When MoO2Cl2 adsorbed on Mo(321) already carrying 7.2 CO adsorbates per square nanometre (1.11 nm² cell) is calculated with rev-vdW-DF2 (remark: the layer rearranges into a higher form than its reference, and a lower one may exist; it may split as it lands), the shortest Mo_ads–Mo_surf distance is 2.60 Å, the shortest adsorbate-to-substrate Cl–Mo bond distance is 2.51 Å, the shortest adsorbate-to-substrate O–Mo bond distance is 2.00 Å, the longest Mo–Cl bond in the adsorbed species is 2.50 Å and the longest Mo–O bond in the adsorbed species is 2.06 Å.
We ran r2SCAN+rVV10 on Si(111)-F surface with 6.9 nm⁻² of additional adsorbed F on top of one F per top Si atom (1.15 nm² cell) (remark: a rebuilt layer, which a real surface needn't reach) and found that its avg. Bader partial charge, added F on 1 Si is -0.87 e and its mean F-Si bond length for added F bonded to 1 Si is 1.597 Å.
We ran PW6B95-D3(BJ)//ωB97X-D3(BJ) on the reactant complex of the gas-phase protolysis Ta((CH3)3CN)(N(CH3)2)3 + N2H4 → Ta((CH3)3CN)(N(CH3)2)2(NH2NH) + HN(CH3)2 (singlet) (remark: not checked against measurements) and found that its enthalpy at 298 K with respect to the infinitely separated reactants is -39.5 kJ/mol.
We ran optB88-vdW//rev-vdW-DF2 on the elementary step *SiBrCl2 → *SiCl2 + *Br over Sc/Si-terminated ScSi(010) (lattice parameters ordered c < a < b) (remark: not checked against measurements) and found that its reaction energy relative to isolated adsorbed species, without coadsorbate interactions is -1.29 eV.
When a lone H2O molecule on free-standing 2D h-BN with a tetravacancy of one N and its three neighbours, the pore rim of 6 atoms each carrying one H (at the transition state for passing through) is calculated with r2SCAN+rVV10, the maximum atomic displacement in the sheet is 1.77 Å, the membrane deformation energy is 0.38 eV and the total magnetic moment is 0.00 μ_B.
We ran PBEsol on Al at the Zn position in sphalerite ZnSe (charge +1) and found that its onsite force constant Φ_ii of the aluminum atom along any direction is 10.0 eV/Å².
We ran HISS on defect complex of an oxygen vacancy and an added fluorine atom near the a-HfO2/a-SiO2 heterointerface (model 2) (0.3 Å into the amorphous HfO2 from interface 1) (remark: one site in one model; a lower structure may be missing; not checked against measurements) and found that its energy required to remove the F atom to a free atom, with the Fermi level at the VBM of amorphous HfO2 is 2.04 eV and its E_bind of F (isolated-atom reference, positive = stable against loss of the atom), E_F at mid-gap of amorphous HfO2 is 5.22 eV.
We ran optB88-vdW//rev-vdW-DF2 on the reaction Ni(CH2CHCH2)(Cp)* → Ni(CH2CHCH2)* + (Cp)* on Al-terminated Ni2Al3(10-11) (remark: this method puts whole depositions too far uphill) and found that its reaction energy relative to isolated adsorbed species, without coadsorbate interactions is -2.90 eV.
We ran LDA on Hf0.5Zr0.5O2 (polar orthorhombic Pca2₁) doped with Ba on 6.25% of the cation sublattice and charge-balanced by vacancies on 3.12% of O sites ((001) film at 0% biaxial strain, one quasi-random Hf15Zr15Ba2O62 cell, single domain, axis 1 the long one and 3 along the polarization as counted from fluorite) (remark: not checked against measurements) and found that its piezoelectric modulus d33,f of a laterally clamped film along the surface normal is -5.45 pm/V.
When C–SiI2 bond scission in cyclo[C(CH2CH3)(SiI2)CHCHCHCH]* giving (EtCp)* + SiI2* on Ni/Si-terminated NiSi(010) (lattice axes b < a < c) is calculated with harmonic transition-state theory on optB88-vdW//rev-vdW-DF2 (remark: the same calculation in rev-vdW-DF2 missed its lab check on barriers; a lower path, on which other bonds change too, may exist; only an estimate, as no saddle converged), the log10(k_f/s⁻¹) at 200 °C is 1.9, the log10(k_f/s⁻¹) at 300 °C is 4.1, the log10(k_f/s⁻¹) at 400 °C is 5.6 and the log₁₀(k_−1/s⁻¹), reverse step, per site with θ = 1 for each reacting adsorbate, T = 300 °C is -0.1.
When the gas-phase protolysis Rh(Me-amd)(CO)2 + HBr → RhBr(CO)2 + HMe-amd (HMe-amd: N,N'-dimethylacetamidine, Me-amd: N,N'-dimethylacetamidinate) is calculated with PBE0-D3(BJ)//ωB97X-D3(BJ) (remark: the same calculation in ωB97M-V missed its lab check on transition metals' reaction enthalpies), the enthalpy change of the reaction at 298 K is 25.1 kJ/mol.
When Be at the Si position in 4H-SiC [P63mc, #186] (4H polytype, charge -1, spin 1/2, on the hexagonal site of Si, about Cs symmetry, nucleus: C with 4 Si at 1.88 to 1.90 Å, 2.95 Å from the atom with the most spin) is calculated with PBEsol on HSE06 geometries, the carbon-13 contact hyperfine coupling is 7.77 MHz, the anisotropic ¹³C HFC A_aniso (A∥ = A_iso + 2A_aniso) is 4.34 MHz and the spin-up minus spin-down electron count in the atom's Voronoi cell is 0.040 electrons.
When the Ti–vacancy complex (Ti_Hf–V_O) in monoclinic HfO2 (on the O site with 3 Hf neighbours at a mean 2.08 Å, net spin 0 μB at charge +2 and 1 μB at charge +1) is calculated with HISS (remark: the host also self-traps holes; such barriers missed their lab check, and real ones can be far lower), the classical thermal barrier for hole capture from the 1D configuration-coordinate model, starting charge state +1 is 1.06 eV and the Marcus-theory energy barrier to hole capture, initial charge +1 is 0.97 eV.
We ran HSE06-D3//r2SCAN+rVV10 on CH4/GaAs(100)(2×2) with As–S dimer termination (coverage 0.78 per nm², intact) (remark: not checked against measurements) and found that its E_slab+ads − E_slab − E_ads,free is -0.23 eV.
We ran PBEsol on cluster of 4 Sn atoms on Ir(111) (unreacted with the surface) (remark: the same calculation in r2SCAN+rVV10 missed its lab check) and found that its energy of the heaped or upright form relative to the flat-lying form is 1.88 eV.
When bulk InSb (F-43m) in which 6.25% of the indium sites are occupied by germanium (impurity density 9.0×10²⁰ cm⁻³) (periodic array of neutral dopants, at the undoped r2SCAN+rVV10 lattice, no spin-orbit coupling) is calculated with r2SCAN (remark: not checked against measurements), the rigid-band Fermi level above the CBM of the pristine host at the same electron density is 1.082 eV and the rigid-band density of states at the Fermi level of the undoped host at the same electron concentration is 4.1e+21 per eV per cm³.